Simulation summary

At the PET-OMat-S (machine-learned potential) level, PdNi6Au2In3 (space group P3m1) shows a softest optical mode frequency at q = 0 (negative if unstable) of 33.86 cm⁻¹. At the PBEsol level, Rb2LiCrI6 (space group P-3m1) (-1.5% biaxial strain parallel to (0001)) shows an a of 7.761 Å, a c lattice constant of 6.901 Å, a density of 4.572 g/cm³, an average nearest-neighbor distance of 2.947 Å, a min. Li–1NN distance of 2.883 Å and a d_max from Li to its first coordination shell of 2.883 Å. At the PET-OMAD-S+D3(BJ) (machine-learned potential) level, Li2AlBSe4 (space group I-4) shows an elastic tensor component C44 of 30.83 GPa, a polycrystalline Poisson's ratio ν (Hill average) of 0.344, a polycrystalline longitudinal elastic wave velocity v_l of 4.333 km/s, a polycrystalline shear wave velocity of 2.114 km/s and a θ_D from elastic constants of 263.0 K. At the r2SCAN level, RbFeGaF6 (space group P312) shows a mean atomic volume of 16.6 Å3/atom. At the PBEsol level, Mn4IrRhSi2 (space group P-4m2) shows a net spin moment of 0.75 μB per atom. At the PET-OMAD-S (machine-learned potential) level, ZrTi2C3 (space group Immm) (shear strain of +1.2% between the [100] and [001] directions) shows an elastic strain energy of 0.935 meV/atom and a shear stress τ of 2.286 GPa. According to LDA, SiHF3 (space group P63) (under 8 GPa) (remark: doubtful) has an effective mass of electrons of 2.70 m₀. At the PBEsol level, Ru4IrNiAl6 (space group P4mm) shows an electronic DOS in a window of about ±0.4 eV centered on the Fermi energy of 0.546 states/eV per atom. At the r²SCAN+rVV10 level, rhombohedral YOCl shows an effective mass of electrons of 1.26 m₀. At the PET-OMat-S (machine-learned potential) level, Sc3IrCuNiAl3 (space group P-62m) shows a B_0 of 105 GPa. At the PBEsol level, B6N5Sb (space group Cm) shows a mean bond length between the N site and its 4 nearest neighbours of 1.596 Å. According to PBEsol+U, Ca2VO4 (space group I-42d) (NSP calculation) (remark: doubtful: it includes the strain energy of another functional's geometry) has a ΔE with respect to the FM-initialized state of 688.7 meV per V atom. According to r2SCAN, wurtzite ZnS (wurtzite starting geometry) has an energy difference ΔE with respect to the P3m1 phase of 2.18 meV/atom. According to r2SCAN, NiAgCu2 (space group P2/m) (+2% biaxial strain parallel to (100)) has a d_max from Ni to its first coordination shell of 2.721 Å and an out-of-plane strain ε_⊥ for the (100) orientation of -1.573 %. At the HSE06 level, PtAuPb2 (space group R-3m) shows a calculated bandgap of 0.00 eV. According to PET-OMAD-S (machine-learned potential), Ga2Al2AsSb3 (space group Pmm2) (Pm-type ordering) has an E − E(Pmm2 ordering) of 1.009 meV/atom.